| Compound | Space group | Functional | Remark | Formation energy [eV per atom] |
|---|---|---|---|---|
| MgHg$_{2}$Cd$_{2}$S$_{5}$ | No. 44 | PET-OMAD-S (machine-learned potential) | - | -0.61 |
| Nb$_{2}$PtAu | No. 65 | HSE06 | doubtful: it includes the strain energy of another functional's geometry | -0.42 |
| Hf$_{2}$WRu | No. 123 | r2SCAN | - | -0.32 |
| BaSr2NbSn2O9 | P3m1 | HSE06 | - | -2.40 |
| Cs$_{3}$Ag$_{3}$P$_{2}$ | No. 166 | PET-OMat-S (machine-learned potential) | - | -0.34 |
| InGa3N3Sb | P3m1 | PBEsol | - | -0.10 |
| TiMoSi | P-62m | r2SCAN | - | -0.61 |
| CdHg$_{2}$ZnTe$_{4}$ | No. 38 | BEEF-vdW | - | -0.24 |